First-principles data

[PBEsol] CuSrH3 (space group Pm-3m): density of states within about 0.2 eV of the Fermi energy = 0.051 states/eV per atom, Voigt–Reuss–Hill shear modulus = 46.78 GPa, isotropic Young's modulus in the Voigt–Reuss–Hill (VRH) scheme = 116.4 GPa, C11 = 123.7 GPa, C12 = 51.60 GPa, C44 = 55.68 GPa
[PBE] B2 MnPd (space group Pm-3m) (remark: not the ground state): density of states within about 0.2 eV of the Fermi energy = 0.544 states/eV per atom, avg. Fermi velocity vF = 6.192 10⁵ m/s, spin polarization ratio near the Fermi energy = -39.24 %, maximum atom-resolved spin moment = 3.873 μ_B; vs measured: MnPd (P4/mmm): ordered moment 4.4 μB (for Mn, neutron diffraction)